r2SCAN+U, scaled to measurement gives Ca2HfO4 (Pbam) an energy of Mn²⁺'s emission from r2SCAN+U of 1.64 eV.
r2SCAN+U, scaled to measurement predicts that Lu2CdO4 (Fd-3m) has an energy of Mn²⁺'s emission from r2SCAN+U of 2.71 eV.
r2SCAN+U, scaled to measurement gives CaIn2O4 (Fd-3m) an energy of Mn²⁺'s emission from r2SCAN+U of 2.62 eV.
r2SCAN+U, scaled to measurement gives Ba2Ca(BO3)2 (C2/m) an energy of Mn²⁺'s emission from r2SCAN+U of 2.02 eV.
r2SCAN+U, scaled to measurement gives potassium calcium chloride (KCaCl3) (Cmcm) an energy of Mn²⁺'s emission from r2SCAN+U of 2.12 eV.
r2SCAN+U, scaled to measurement predicts that Zn2SiS4 (I-42m) has an energy of Mn²⁺'s emission from r2SCAN+U of 2.00 eV.